First-principles data

Task: estimate the HSE06 on r2SCAN geometries result for an O atom (bonded to 3 In and 2 Zn; to 3 In and 1 Zn without the defect; 2.77 Å from the defect) at an O vacancy holding two H (charge +2; as one H on metal and a hydroxyl; the missing O was bonded to 2 In and 2 Zn; nearest metals Zn at 2.2 Å, In at 2.2 Å, Zn at 2.3 Å, In at 2.6 Å and In at 2.9 Å) in a-InZnO (In:Zn = 2:1) (remark: such values missed their lab check; a learned potential made the glass; includes a lasting rearrangement of the glass).
Answer: C_Q (e²qQ/h) of ¹⁷O -1.37 MHz

Task: estimate the B3LYP-D4/C-PCM result for the third intermediate in the aqueous cleavage of the Si-O bond of Si(OSiH3)2F-OSiH3 (a cluster model of SiO2) by HF with H3O⁺ (3 further explicit waters, etchant at 1 mol/L, its parts already together, associative path; at this point: adduct).
Answer: Si–O distance to the leaving group 1.925 angstrom

Task: estimate the PBEsol (partly with r2SCAN force constants) + T-matrix result for the Mo interstitial in 4H-carborundum (space group P6₃mc, hexagonal) (neutral defect in the 4H polytype) (remark: not checked against measurements; from a small supercell, whose images affect the defect strongly; the force constants are rough).
Answer: first (lowest) phonon-scattering resonance frequency, from phase shifts, whether sharp or broad 6.3 THz

Task: estimate the r2SCAN with half a core hole result for an O atom (of a hydroxyl; neighbours Ga at 1.89 Å (which has 5 O), Zn at 1.95 Å (4 O); H at 0.968 Å; 0.97 Å from the defect) at interstitial H (charge +1; as a hydroxyl; nearest metals Zn at 2.4 Å, Ga at 2.4 Å, Ga at 2.6 Å, Zn at 2.6 Å and Ga at 2.8 Å) in a-GaZnO (Ga:Zn = 2:1) (convolved with a 1 eV broadening function, energies calibrated on the observed peak of ZnO) (remark: such values missed their lab check; a learned potential made the glass; includes a lasting rearrangement of the glass).
Answer: oxygen K-edge photoabsorption onset (defined by σ reaching 0.25 Mb) 534.30 eV, O K-edge XAS centroid (528–548 eV) 540.43 eV, O K-edge XANES peak energy (peak 1 of 2) 539.0 eV and O K-edge XAS peak position (peak 2 of 2) 542.8 eV

Q: What does r2SCAN ΔSCF on HSE06 geometries give for a Ga atom (bonded to 4 O at 1.81 to 1.95 Å; 3.4 Å from the defect's centre; 3.6 Å into the amorphous InGaZnO4 from the interface) at an O vacancy with 2 N in place of 2 O beside it (charge 0; 1.0 Å into the amorphous InGaZnO4 from the interface) in a stack of amorphous SiO₂/amorphous InGaZnO₄ heterostructure (remark: atoms' shifts narrowly missed their lab check; one small model of the interface; includes a wider rearrangement of the stack)?
A: The change in the same atom's Ga 2p binding energy on introducing the defect is 0.17 eV.

Task: estimate the rev-vdW-DF2 result for the decomposition of surface-bound HCOOH to surface-bound HCOO and H on Mo(321) with 3.0 coadsorbed (CH₃)₃CN per nm² (1.67 nm² surface supercell) (remark: the layer has a lower arrangement that the search missed; counts from the reactant's rearranged layer; the search may have missed a lower arrangement of the layer).
Answer: dTS(O-H), breaking bond 1.28 angstrom, ν_imag of the transition state (magnitude, slab frozen) 1367 1/cm, q_Bader(ads) at the TS -1.31 e and zero-point energy correction to the forward activation energy -0.22 eV

Task: estimate the r2SCAN+rVV10 result for the band of the Ge-H stretch of GeH bonded to two Ge and Si (one mode per cell) at the reacting site after the step Si-H* + Hf(NMe2)4 → Si-Hf(NMe2)3* + HNMe2 on H:Si₀.₅Ge₀.₅(100)-2×1 with both atoms of every dimer singly H-terminated (1.2 nm² supercell) (remark: not checked against measurements; one random arrangement of the alloy; the product may have lower forms).
Answer: IR band intensity per simulation cell (electric field along the surface normal) 22 km/mol

Q: What does r²SCAN give for grain boundary diffusion of N in bcc W along the Σ5(310)[001] symmetric tilt boundary (remark: this method missed its lab check)?
A: The segregation energy from the energetically most favorable site in bulk tungsten (negative if exothermic) is -2.39 eV.

Q: What does DD-r2SCAN give for a Pt-for-Al substitution in alpha-aluminium oxide (space group R3̄c, rhombohedral) (spin-polarized, total moment 1 μB at charge state 0 and 2 μB at charge state -1) (remark: such values missed their lab check)?
A: The emission bandwidth at 0 K for electron capture by a center of charge 0 is 0.81 eV and the free-to-bound emission linewidth at 0 K (hole capture in charge state -1) is 0.70 eV.

Task: estimate the r2SCAN ΔSCF on r2SCAN+rVV10 geometries result for a C atom (bonded to 2 H and 2 F) of intact adsorbed CH2F2 on pristine TiN (100) facet (coverage = 0.86/nm2) (remark: not checked against measurements).
Answer: C 1s core-level shift excluding final-state screening (vs. C coordinated to 2 H and 2 F in CH₂F₂ gas, adsorbate-free substrate work function added) 0.76 eV

Task: estimate the r²SCAN result for the (111) face of AlP (aluminium phosphide) (space group F4̄3m, cubic) (stepped cleavage, slab 19.0 Å thick, in-plane lattice vectors of 7.74 and 7.74 Å at 60° to each other, top phosphorus atom of one face) (remark: may depend on the slab's thickness).
Answer: net Bader charge -1.99 e and minimum P-Al distance 2.284 angstrom

Q: What does r2SCAN+rVV10 give for one Ru atom coadsorbed with 0.25 monolayer of I on Pt(111) (remark: not checked against measurements; the adatom is metastable, as it's lower once it enters or rearranges the surface; it may sink or react before it hops; functionals disagree on its spin; the slab's magnetism may be an artefact; the added element's arrangement is assumed)?
A: The hopping barrier along the easiest diffusion direction is 0.478 eV.

Task: estimate the harmonic transition-state theory on rev-vdW-DF2 result for the dissociation of adsorbed SiH₃Cl into adsorbed SiH₃ and Cl on CO-precovered Ni/Si-terminated NiSi(111) (8.6 CO/nm²) (1.16 nm² surface supercell) (remark: this method missed its lab check on clean surfaces' barriers; the barrier may be too high, as the path starts above the reactants' lowest state; the surface itself rearranges; the layer rearranges into a higher form than its reference, and a lower one may exist).
Answer: log10 of the reactive uptake coefficient at 300 °C, excluding site blocking by the layer -18.6

Task: estimate the r2SCAN with HSE06 band edges result for a Pb-for-In substitution in ordered In₀.₂₅Al₀.₇₅As (space group P4̄3m, cubic) (ordered alloy, at the chemical-potential limit that minimizes the defect formation energy, μ_Pb = -0.18 eV and μ_In = -0.77 eV referenced to the elements) (remark: not checked against measurements).
Answer: formation energy (charge +1, Fermi level at VBM) -0.28 eV, formation energy (charge 0, Fermi level at VBM) 1.17 eV, formation energy (charge -1, Fermi level at VBM) 3.04 eV and energy of defect formation with the Fermi level at the gap centre 0.80 eV

Task: estimate the PBEsol on HSE06 geometries result for a defect pair of an Al-for-Hf substitution and a N-for-O substitution in ordered Hf₀.₅Zr₀.₅O₂ (space group Pc, monoclinic) (polar orthorhombic phase, Hf and Zr in alternate (001) planes, charge +3, spin 1/2, on the O site with 2 Hf and 1 Zr at a mean 2.11 Å, about C1 symmetry, nucleus: Zr with 7 O at 2.05 to 2.32 Å, 3.11 Å from the atom with the most spin) (remark: the isotropic part lacks core polarization).
Answer: ⁹¹Zr dipolar hyperfine term T (A∥ = a_iso + 2T) -3.70 MHz

Task: estimate the harmonic transition-state theory on r2SCAN+rVV10//rev-vdW-DF2 result for the reaction CH3OH* → CH3* + OH* on Ru(0001) precovered with 5.9 CH3 per nm² (1.02 nm² cell) (remark: the same calculation in rev-vdW-DF2 missed its lab check on clean surfaces' barriers).
Answer: log10 of the forward rate constant in s⁻¹ at 200 °C -2.7, log10 of the forward rate constant in s⁻¹ at 300 °C 0.2, log10 of the forward rate constant in s⁻¹ at 400 °C 2.3, log10 of the backward rate constant in site⁻¹ s⁻¹ at 300 °C and unit coverages -6.9 and log10 of the reactive uptake coefficient at 300 °C, excluding site blocking by the layer -11.7